When SrH2F4 (Fddd, #70) is calculated with TPSSh, the onset of the high-absorption region (α ≥ 10/μm) is 10.01 eV, the 589 nm reflectivity is 2.518 %, the refractive index n (λ = 589 nm) is 1.377, the extinction coefficient κ (λ = 589 nm) is 0.000, the refractive index n (λ = 193 nm) is 1.433 and the extinction coefficient κ (λ = 193 nm) is 0.000.
We ran PET-OMat-S (machine-learned potential) on Pt5Cu3 (R-3m, #166) and found that its E_form is -0.15 eV per atom.
We ran PET-MAD-S 1.6 (machine-learned potential) on Hf2GaC (R-3m) and found that its isotropic shear modulus μ (Hill approximation) is 95.16 GPa, its E_VRH is 231.7 GPa, its C11 is 297.2 GPa, its C12 is 65.47 GPa, its C13 is 48.43 GPa and its C33 is 311.9 GPa.
When TiAgCuAl (F-43m) is calculated with GGA-PBEsol, the V/N is 14.7 Å³ per atom.
We ran HSE on Rb2K2CdP2(11-20) surface (R-3m, #166) (8.7 Å film) and found that its surface energy σ is 0.27 J/m^2.
We ran optB88-vdW on WGeAs(100) surface (C2/m, #12) (12.0 Å film) (remark: doubtful: it includes the strain energy of another functional's geometry) and found that its surface energy σ is 1.63 J/m^2.
We ran vdW-DF on TiCr6P4 (P-6m2) and found that its near-Fermi-level density of states (DOS, window half-width ≈ 0.4 eV) is 1.021 states/eV per atom.
When a neutral germanium-site vacancy in LaIr2GeSi (I4mm, #107) (25-atom cell) is calculated with GGA-PBEsol, the near-Fermi-level density of states (DOS, window half-width ≈ 0.4 eV) is 0.447 states/eV per atom.
We ran GGA-PBEsol on a neutral zirconium-site vacancy (next to 2 Mg, 4 Sc and 6 Zr) in MgScZr2 (Pmm2, #25) (32-atom cell) and found that its near-Fermi-level density of states (DOS, window half-width ≈ 0.4 eV) is 1.192 states/eV per atom.
When SnGe14C (P3m1) is calculated with r²SCAN, the near-Fermi-level density of states (DOS, window half-width ≈ 0.4 eV) is 0.074 states/eV per atom.
When CoAsO4 (C2/m, #12) is calculated with sX-LDA, the average electron effective mass is 0.53 m₀.
We ran sX-LDA on Te substituting for I (site 3 of 3) in W2O3I4 (P-1) (1 in 16) (remark: doubtful) and found that its M_tot per cell is 1 Bohr magnetons.
When La2YScO6 (R3, #146) is calculated with HSE, the isotropic shear modulus μ (Hill approximation) is 51.54 GPa, the E_VRH is 137.0 GPa, the ΔE_mix vs. R-3 LaYO3 and R-3 LaScO3 is 6.431 meV atom⁻¹, the Hill-averaged Poisson ratio is 0.329, the speed of sound (longitudinal, polycrystalline) is 6.019 km s⁻¹ and the isotropic aggregate VS is 3.039 km s⁻¹.
We ran vdW-DF on Sr2ScBiO6(11-20) surface (R-3, #148) (11.6 Å film) and found that its IP is 5.85 eV.
When a nanosheet of ZrSn2S4Se2 (C2/m, #12) (2 layers) is calculated with HISS, the electron affinity χ is 5.52 eV.
When MgCdZn4S6 (Cm) is calculated with GGA-PBEsol, the density is 3.964 g/cm3, the mean distance to the closest neighbouring atom is 2.349 Å, the a-axis lattice constant is 6.723 Å, the length of lattice vector b is 11.64 Å, the c-axis lattice parameter is 6.322 Å and the conventional unit-cell parameter β is 90.05 degrees.
We ran r²SCAN on Co substituting for Pt (next to 5 Al and 7 Pt) in Pt5Al3 (Pbam) (1 in 20) and found that its a-axis lattice constant is 5.391 Å, its length of lattice vector b is 10.74 Å, its c-axis lattice parameter is 3.967 Å, its average distance from the dopant site to its 12 nearest neighbors is 2.691 Å and its volume change per atom is -1.222 %.
When neutral tellurium on the titanium site in TiTe2 (R-3m, #166) (36-atom cell, Ti-rich) is calculated with rVV10 (remark: doubtful: it relaxed to a cell whose proportions differ from the given one's by over 8%), the E_form is 3.93 eV.
We ran r²SCAN on the (11-20) surface of CsInVCl6 (P312) (9.8 Å film) (remark: not the ground state; doubtful: the cell's symmetry or starting geometry may have kept it from a lower structure) and found that its calculated band gap is 0.00 eV.
We ran DD-r2SCANH on Ca2SnO4 (Pbam) and found that its calculated widest DOS gap near the Fermi level EF is 5.762 eV and its calculated E_LUMO − E_HOMO is 5.762 eV. Measurements on it find a band gap of 5.05 eV.
We ran HSE on a film, in (11-20) orientation, of RbRuF6 (about 8 Å thick, with Br for the outermost F) and found that its IP is 7.77 eV.
We ran r²SCAN on MgSn2Sb2(100) surface (Cmc2_1, #36) (4.7 Å film) and found that its surface energy σ is 0.27 J/m^2.
When nitrogen on the oxygen site in a sheet of SnO (5.56% N) is calculated with GGA-PBEsol, the electron work function is 4.99 eV.
When CsZnAs (P-6m2) is calculated with HSE, the calculated widest DOS gap near the Fermi level EF is 1.046 eV and the calculated E_LUMO − E_HOMO is 1.046 eV.
We ran SCAN+rVV10 on TiMoSn(110) surface (I4/mmm, #139) (6.7 Å film) (remark: doubtful: it includes the strain energy of another functional's geometry) and found that its surface energy σ is 1.87 J/m^2.
When Pt2AgGa2(100) surface (P4/mbm, #127) (11.1 Å film) is calculated with optB88-vdW (remark: doubtful: it includes the strain energy of another functional's geometry), the surface energy σ is 1.44 J/m^2.
When Zn2Cu2Sn3SiP8 (C2, #5) is calculated with GGA-PBEsol, the near-Fermi-level density of states (DOS, window half-width ≈ 0.4 eV) is 0.353 states/eV per atom and the ΔE_mix vs. C2 Zn4Sn3SiP8 and C2 Cu4Sn3SiP8 is 12.37 meV atom⁻¹.
When SrHOBr (P6_3mc, #186) is calculated with GGA-PBEsol, the calculated smallest valence-to-conduction band gap at the same k-point is 4.390 eV.
We ran GAM on Sr2Cu4GeAs3 (C222, #21) and found that its near-Fermi-level density of states (DOS, window half-width ≈ 0.4 eV) is 0.321 states/eV per atom.
We ran GGA-PBEsol on a neutral C vacancy (next to 1 Si) in GeSiCSn (Pm) (32-atom cell) and found that its near-Fermi-level density of states (DOS, window half-width ≈ 0.4 eV) is 0.207 states/eV per atom.
When NiCu4Al5 (P4/mmm, #123) is calculated with PET-OMat-S (machine-learned potential), the V/N is 12.9 Å³ per atom.
We ran rVV10 on Hf2VSnS8 (P2/m, #10) and found that its E_form is -1.15 eV per atom.